DFT results

Compound  Space group  System  Functional  E_f [eV]
Al5Ge  Cmmm  neutral Ge-on-Al antisite (site 3 of 3), 36-atom cell, Al-rich  PET-OMAD-S (machine-learned potential)  0.0